Simulation summary

At the rev-vdW-DF2 level, the band of the C-C stretch of CH bonded to two C and Hf (mixed with the bend of CH bonded to two C and Hf; C-C stretch of CH3 bonded to C; the highest in wavenumber of 3 such; 2 modes per cell) at the reacting site after the step O-H* + Hf(MeCp)2Me(OMe) → O-Hf(MeCp)2Me* + MeOH on (101) surface of α-cristobalite SiO2 with 4.9 Q³ silanols/nm² (1.6 nm² surface cell) (remark: such values missed their lab check in r2SCAN+rVV10; the product may have lower forms) shows an intensity-weighted mean harmonic frequency of 1484 cm⁻¹.
According to PBEsol (partly with r2SCAN force constants) + T-matrix and Boltzmann transport, As on In's site in ZnInGaO4 (R3m) (ordered model, charge +2, no free-carrier scattering, 1e20 defects/cm³) (remark: the same calculation in r2SCAN missed its lab check on dopants that give free carriers; the real, disordered material conducts heat much less well) has an average inverse relaxation time for phonon-defect scattering at 3 THz (mass term only) of 9.9 ns⁻¹.
At the r2SCAN+rVV10 level, the ligand transfer O* + BF3 → O-BF2* + F*, which hands F to a top Y atom (originally bonded to 5 O) on (111)-oriented bixbyite Y2O3 with a clean surface (1.94 nm² supercell) (remark: the ligand ends on another atom) shows a zero-point energy correction to the reaction energy, from separated reactants to product of 0.01 eV.
According to ωB97M-V/C-PCM//B3LYP-D4, the aqueous-phase reaction Si(OH)3-Si(OH)3 + OH⁻ (Si–Si cleavage, Si cluster model) (explicit solvation by 3 further H2O, 1 mol dm⁻³ etchant, by an associative mechanism) (remark: this method missed its lab check) has a ΔG(separated reactants → reactant complex) at 25 °C of -25.3 kJ/mol, a first transition-state free energy referenced to the reactants at infinite separation (silicon–oxygen bond formation, 25 °C) of 9.8 kJ/mol, a relative Gibbs energy of intermediate 1 (adduct, 25 °C, separated reactants = 0) of -4.7 kJ/mol, a Gibbs energy change from the separated reactants to transition state 2 (Si–Si bond scission) at 25 °C of 20.2 kJ/mol, a G(INT2) − G(separated reactants) at 25 °C (bond broken, new group on the center) of -29.2 kJ/mol and a free energy of the third transition state (2 hydrogen transfers) relative to the isolated reactants at 25 °C of -13.5 kJ/mol.
According to DFT-HSE06, magnesium on the aluminum site adjacent to hafnium on the aluminum site in w-AlN (charge -1, spin 1/2, about Cs symmetry, nucleus: N with 3 Al at 1.87 to 1.89 Å and 1 Hf at 2.12 Å, 2.12 Å from the atom with the most spin) (remark: rough, as it's sensitive to the k-mesh) has a ¹⁴N isotropic hyperfine coupling constant of 5.88 MHz and a dipolar hyperfine coupling T of ¹⁴N (A∥ = A_iso + 2T) of 1.27 MHz.
At the DD-PBE0 on HSE06 geometries level, Au on Si's site next to interstitial Fe in diamond cubic Si (Fd-3m) (charge -1, spin 2, about Cs symmetry, nucleus: Au with 4 Si at 2.32 to 2.44 Å and 1 Fe at 2.53 Å, part of the defect, 2.53 Å from the atom with the most spin) (remark: transition-metal guests' couplings missed their lab check; the ground state is unsure) shows an isotropic HFCC of gold-197 of 1.80 MHz and a dipolar part T of the ¹⁹⁷Au hyperfine coupling (A∥ = a_iso + 2T) of 1.88 MHz.
At the DFT-r2SCAN level, a Zn atom (bonded to 4 O; 2.56 Å from the defect) at interstitial H (charge -1; as H on metal; nearest metals Ga at 1.9 Å, Ga at 2.0 Å, In at 2.0 Å, Zn at 2.6 Å and In at 3.3 Å) in amorphous In-Ga-Zn oxide (In:Ga:Zn = 2:3:1) (remark: not checked against measurements; a learned potential made the glass; usually not the lowest form at this charge; without the cell's charged background, about 0.2 eV higher per unit of positive charge; with the core hole its sign may differ) shows an initial-state zinc 1s core-electron binding energy minus its mean value in the film without defects of 0.23 eV and a defect-induced initial-state shift in the Zn 1s binding energy of the same atom of 0.09 eV.
At the RPBE//rev-vdW-DF2 level, *NH3 → *NH2 + *H on Ru(0001) predosed with fluorine to 11.8 atoms nm⁻² (supercell area of 1.02 nm²) (remark: not checked against measurements) shows a reaction energy relative to isolated adsorbed species, without coadsorbate interactions of 1.87 eV.
According to rev-vdW-DF2, adsorbed atomic Cl on Si-terminated NbSi2(10-12) precovered with SiCl at 3.9 × 10¹⁴ cm⁻² (supercell area of 1.53 nm²) (remark: this method missed its lab check on clean surfaces) has an adsorption energy (negative values indicate binding) of -3.31 eV and an adsorption energy relative to that on the clean surface (positive = destabilized) of 0.42 eV.
At the TASK level, interstitial hydrogen near the interface of a HfO2/SiO2 stack on Si0.75Ge0.25(001) strained to the Si lattice (0.0 Å into the Si0.75Ge0.25 from interface 1, the upper (001) face of Si0.75Ge0.25 against SiO2, bonded to 1 Ge + 1 Si at charge +1, bonded to 1 Si at charge -1) (remark: one site in one model; shallow levels aren't counted) shows a charge state with minimum formation energy at the Si0.75Ge0.25 VBM of 1 e and a stable charge state at the CBM of Si0.75Ge0.25 of -1 e.
According to DFT-r2SCAN, interstitial nitrogen in Ru-Al compound RuAl (Pm-3m) (isostructural with CsCl, 108 atomic sites per supercell) has a greatest principal value of the double-force tensor of 15.5 eV.
According to LAK on r2SCAN geometries, an O atom (bonded to 1 Ga and 3 Zn; 3.41 Å from the defect) at an O vacancy holding one H (charge +1; as H on metal; the missing O was bonded to 1 Ga and 3 Zn; nearest metals Ga at 1.8 Å, Zn at 2.3 Å, Zn at 2.4 Å, Zn at 2.5 Å and Zn at 3.6 Å) in amorphous Ga-Zn oxide (Ga:Zn = 1:2) (remark: such values missed their lab check; a learned potential made the glass; the sign means little, as η is near 1) has a ¹⁷O quadrupole coupling constant (C_Q) of 2.95 MHz.
According to PBEsol + Landauer transport, the Co impurity in the coherent twin boundary (Σ3 [1-10](111) symmetric tilt) of FCC Ir (occupying Ir lattice sites, 5.21 solutes per nm²) (remark: the same calculation in r2SCAN missed its lab check on pure metals' clean boundaries; what a magnetic solute adds depends strongly on the functional; may not be converged) has a segregation-induced change in GB specific resistance of 0.152 fΩ m², a RA product of 0.248 fΩ m², an electron reflection coefficient R (mean) of 32.2 % and a ballistic Landauer conductance per unit area of 1.298 ×10¹⁵ S/m².
At the G0W0@ωB97X-D3(BJ)//ωB97X-D3(BJ) level, gaseous Ge(MeCp)2 (name: bis(methylcyclopentadienyl)germanium) (remark: not checked against measurements) shows a negative of the energy of occupied level 15 relative to vacuum, counted from the highest, degenerate levels grouped of 21.1 eV, a negative of the energy of occupied level 16 relative to vacuum, counted from the highest, degenerate levels grouped of 22.1 eV, a negative of the energy of occupied level 17 relative to vacuum, counted from the highest, degenerate levels grouped of 23.7 eV and a negative of the energy of occupied level 18 relative to vacuum, counted from the highest, degenerate levels grouped of 26.6 eV.
According to DFT-r2SCAN, tin on the gallium site adjacent to calcium on the gallium site in monoclinic Ga2O3 (charge 0, on the Ga site with 6 O at 1.94 to 2.07 Å, atom: Ca with 6 O at 2.14 to 2.35 Å, part of the defect) has a ground-state Bader charge of Ca of 1.55 e.
At the DFT-r2SCAN level, an oxygen monovacancy adjacent to hafnium on the aluminum site in rhombohedral LaAlO3 (R-3c) (minimum-energy configuration at every charge state) (remark: rough, as the host's stress is far from linear; not checked against measurements) shows a relaxation volume in charge state -1 with the Fermi level at the valence band maximum of 13.1 Å3 and a ΔV_rel (q = -1, EF = EC) of 14.0 Å3.